[r2SCAN] Ag at the Σ11 (332)[1-10] symmetric tilt grain boundary in bcc Mo, substituting on the most compressed Mo site, one solute atom per 0.93 nm² (remark: this method missed its lab check): impurity segregation energy with respect to the substitutional position in bulk Mo (negative = attractive) = 0.30 eV